Simulation summary

compound  space group  theory  formation enthalpy [eV atom⁻¹]
Mn2FeTi3P6O24  R3, No. 146  r2SCAN+U  -2.7